DFT results

r²SCAN run on Ru (ruthenium) (No. 225), interstitial fluorine at a coherent (111) twin boundary (remark: not checked against measurements) finished: segregation energy at the lowest-energy site in the fault (negative = bound) = 0.037 eV, ΔE_seg (most favorable site near the fault, negative = segregation favored) = -0.035 eV